Computed values

Calculations on the reaction [C6H5N]H* + MoO2(acac)2 → [C6H5N]MoO2(acac)* + Hacac (MoO2(acac)2 = bis(acetylacetonato)dioxomolybdenum) at a full inhibitor layer of aniline (bound by aniline + OH* → C6H6N* + H2O; 4.5 per nm²), less one molecule per cell, on a-Al2O3 (7.2 OH/nm²) (1.11 nm² supercell) with HSE06-D3(BJ)//r²SCAN+rVV10 (remark: not checked against measurements; crowded by its periodic images; one patch of a glass that a learned potential made; the slab has a lower form) yield an activation energy E_a referenced to the adsorbed state of 1.84 eV.
Calculations on the reaction [C6H6N]* + MoCl5 → Cl* + [C6H6N]MoCl4* at a full inhibitor layer of aniline (bound by aniline → C6H6N* + ½ H2; 3.9 per nm²) on bare Cu(100) (1.01 nm² cell, gas at 10 Pa) with transition-state theory on optB88-vdW//r²SCAN+rVV10 (remark: not checked against measurements; from a constrained structure, not a true saddle; the adsorbed precursor is ionized, so this holds only at about one per cell; the top may be a constrained point on the way into the layer; with estimated vibrations) yield a log10 of the net rate per site in s⁻¹ at 250 °C, for this reaction in the absence of competing ones of -9.2, a log10 of the net rate per site in s⁻¹ at 400 °C, for this reaction in the absence of competing ones of -7.2 and a log10 of the net rate per site in s⁻¹ at 550 °C, for this reaction in the absence of competing ones of -5.9.
With optB88-vdW//r²SCAN+rVV10, we obtain for the reaction Mo(CO)6 → Mo(CO)5* + CO* on pristine TiN(100) (1.16 nm² supercell) (remark: r2SCAN+rVV10 missed its lab check on barriers; a higher saddle may lie on the way; an unconfirmed saddle) an activation energy E_a referenced to the adsorbed state of 0.51 eV and a saddle-point energy relative to the isolated reactants of -0.82 eV.
Calculations on the reaction O-[C5H10F3Si]* + Hf(NMe2)4 → O-Hf(NMe2)3* + [C5H10F3Si]NMe2 (Hf(NMe2)4 = tetrakis(dimethylamido)hafnium) at a full inhibitor layer of (dimethylamino)dimethyl(3,3,3-trifluoropropyl)silane (bound by SiMe2(C2H4CF3)(NMe2) + H* → SiC5H10F3* + C2H7N; 1.7 per nm²), less one molecule per cell, on a-HfO2 (6.7 OH/nm²) (1.19 nm² supercell) with rev-vdW-DF2//r²SCAN+rVV10 (remark: not checked against measurements; one patch of a glass that a learned potential made) yield an energy of the adsorbed products relative to the separated reactants of -1.14 eV.
Calculations on the reaction Ru(tmm)(CO)3 → Ru(tmm)(CO)2* + CO* (Ru(tmm)(CO)3 = tricarbonyl(trimethylenemethane)ruthenium) at a full inhibitor layer of benzoic acid (bound by PhCOOH → C7H5O2* + ½ H2; 1.9 per nm²), less one molecule per cell, on clean (0001) surface of ruthenium (1.57 nm² slab cell, gas phase at 10 Pa) with transition-state theory on optB88-vdW//r²SCAN+rVV10 (remark: not checked against measurements; from a constrained structure, not a true saddle; with estimated vibrations) yield an activation energy for reaction out of the adsorbed state from the Arrhenius equation at 250 °C of 0.12 eV, a log10 of the first-order rate constant for reaction of the adsorbed species, in s⁻¹, at 250 °C of 11.9, a lg(k_rev/s⁻¹), T = 250 °C of 9.2 and a log10 of forward reaction events per site per second at 250 °C, disregarding the reverse reaction of 4.2.
With r²SCAN+rVV10, we obtain for the reaction [C4H9S]* + Ru(EtCp)2 → EtCp* + [C4H9S]Ru(EtCp) (Ru(EtCp)2 = bis(ethylcyclopentadienyl)ruthenium) at a full inhibitor layer of butanethiol (bound by BuSH + NH2* → C4H9S* + NH3; 3.4 per nm²), less one molecule per cell, on Si(100)-(2×1), with one NH2 and one H on each dimer, and every NH2 on the same side of the row (1.18 nm² cell) (remark: not checked against measurements) a reaction energy between isolated reactants and isolated products of 2.37 eV.
Calculations on the reaction MoO2Cl2 → MoO2Cl* + Cl* at a full inhibitor layer of (dimethylamino)trimethylsilane (bound by SiMe3(NMe2) → SiC3H9* + C2H6N*; 1.2 per nm²), less one molecule per cell, on W(110) with a (2×1) array of threefold-coordinated O adatoms at a coverage of 0.5 ML (1.70 nm² supercell) with r²SCAN+rVV10 (remark: not checked against measurements; from a constrained structure, not a true saddle) yield a saddle-point energy relative to the isolated reactants of -2.44 eV and a TS energy on the inhibited surface relative to that on the uninhibited surface, each at its best site of -0.18 eV.
Calculations on the reaction O-[C3H9Si]* + GaMe3 → O-GaMe2* + [C3H9Si]Me (GaMe3 = trimethylgallium) at a full inhibitor layer of (dimethylamino)trimethylsilane (bound by SiMe3(NMe2) + H* → SiC3H9* + C2H7N; 2.8 per nm²) on a-SiO2 (4.1 OH/nm²) (1.45 nm² supercell) with optB88-vdW//r²SCAN+rVV10 (remark: not checked against measurements; one patch of a glass that a learned potential made; the slab has a lower form) yield a saddle-point energy relative to the isolated reactants of 1.58 eV, an activation energy E_a referenced to the adsorbed state of 2.26 eV, an energy of the adsorbed products relative to the separated reactants of -0.17 eV and a reaction energy between isolated reactants and isolated products of 0.38 eV.
Calculations on the reaction O-H* + MoCl5 → O-MoCl4* + HCl at a full inhibitor layer of trimethoxy(propyl)silane (bound by Si(nPr)(OMe)3 + H* → SiC5H13O2* + CH4O; 2.3 per nm²), less one molecule per cell, on monoclinic ZrO2(-111), hydroxylated (4.5 bridging OH per nm²) (1.33 nm² slab cell, gas phase at 10 Pa) with transition-state theory on r²SCAN+rVV10 (remark: not checked against measurements; other bonds change too; with estimated vibrations) yield a log10 of the net rate per site in s⁻¹ at 250 °C, for this reaction in the absence of competing ones of 4.1, a log10 of the net rate per site in s⁻¹ at 400 °C, for this reaction in the absence of competing ones of 4.1 and a log10 of the net rate per site in s⁻¹ at 550 °C, for this reaction in the absence of competing ones of 4.0.
Calculations on the reaction MoO(OH)(acac)2* + H2 → (MoO(OH)(acac)2·H2)* (with its H-H bond parted) on AlN(0001), with NH2 on three in four of the top Al atoms and NH3 on the rest, carrying the product of N-H* + MoO2(acac)2 → N-MoO(OH)(acac)2* (1.00 nm² cell, gas at 10 Pa) with transition-state theory on HSE06-D3(BJ)//r²SCAN+rVV10 (remark: not checked against measurements; its electronic state is in doubt; the path was followed in a higher electronic state; the polar slab has an unscreened field; the precursor's own reaction is doubtful; the product can fall back, so it assumes a further step that takes 1 s; the reference surface relaxed to a lower form; with estimated vibrations) yield a log10 of the net rate per site in s⁻¹ at 150 °C, for this reaction in the absence of competing ones of -14.5, a log10 of the net rate per site in s⁻¹ at 250 °C, for this reaction in the absence of competing ones of -11.0, a log10 of the net rate per site in s⁻¹ at 350 °C, for this reaction in the absence of competing ones of -9.8 and a log10 of the net rate per site in s⁻¹ at 450 °C, for this reaction in the absence of competing ones of -9.8.
With transition-state theory on r²SCAN+rVV10, we obtain for the reaction O-H* + MoCl5 → O-MoCl4* + HCl on hydroxylated rutile SnO2(110), with 4.7 terminal OH and 4.7 bridging OH per nm² (1.29 nm² cell, gas at 10 Pa) (remark: this method missed its lab check on sticking probabilities; other bonds change too; sensitive to the slab's thickness; the saddle may be that of another motion) a lg(k_rev/s⁻¹), T = 250 °C of 10.2 and a log10 γ (γ = reaction probability per collision) at 250 °C of 0.0.
Calculations on the reaction Hf(NMe2)4 → Hf(NMe2)3* + NMe2* (Hf(NMe2)4 = tetrakis(dimethylamido)hafnium) at a full inhibitor layer of butanal (bound by butanal → C4H7O* + ½ H2; 6.1 per nm²) on bare Co(0001) (1.47 nm² cell) with optB88-vdW//r²SCAN+rVV10 (remark: not checked against measurements; a structure isn't fully relaxed; from a constrained structure, not a true saddle) yield a saddle-point energy relative to the isolated reactants of 5.22 eV and an activation energy E_a referenced to the adsorbed state of 5.99 eV.
With transition-state theory on r²SCAN+rVV10, we obtain for the reaction Ge-H* + MoO2Cl2 → Ge-MoO2Cl* + HCl on Ge(100)-(2×1), with one H on each dimer atom (1.28 nm² cell, gas at 10 Pa) (remark: this method missed its lab check on sticking probabilities; with estimated vibrations) a log10 of the net rate per site in s⁻¹ at 150 °C, for this reaction in the absence of competing ones of -7.6, a log10 of the net rate per site in s⁻¹ at 250 °C, for this reaction in the absence of competing ones of -6.1, a log10 of the net rate per site in s⁻¹ at 350 °C, for this reaction in the absence of competing ones of -5.1 and a log10 of the net rate per site in s⁻¹ at 450 °C, for this reaction in the absence of competing ones of -4.3.
Calculations on the reaction O-H* + Ru(chd)(CO)3 → O-Ru(CO)3(chd·H)* (Ru(chd)(CO)3 = tricarbonyl(1,3-cyclohexadiene)ruthenium) on disordered RuO2 layer on Ru(0001), with 3.8 OH per nm² (a model of ruthenium's native oxide) (1.57 nm² cell) with RPBE//r²SCAN+rVV10 (remark: r2SCAN+rVV10 missed its lab check on barriers; a lower, reacted state exists; its electronic state is in doubt; one patch of a glass that a learned potential made; other bonds change too) yield an activation energy E_a referenced to the adsorbed state of 1.66 eV.
Calculations on the reaction Hf(NEtMe)4 → C12H31HfN4* + H* (by C-H scission; Hf(NEtMe)4 = tetrakis(ethylmethylamido)hafnium) on pristine TiC(100) (1.21 nm² supercell) with rev-vdW-DF2//r²SCAN+rVV10 (remark: not checked against measurements) yield an energy of the adsorbed products relative to the separated reactants of -1.76 eV.
Calculations on H2 adsorbed on a full inhibitor layer of butanoic acid (bound by nPrCOOH → C4H7O* + O* + ½ H2; 3.9 per nm²) on bare Mo(110) (1.54 nm² cell) with r²SCAN+rVV10 yield an adsorption-induced dipole moment per cell, positive if its positive end points away from the surface of 0.01 e Å, a Δφ on adsorption of -0.01 eV, a zero-point energy (ZPE) contribution to the adsorption energy of 0.15 eV and an entropy of adsorption in the harmonic approximation at 250 °C and 1 bar of -127 J/(mol K).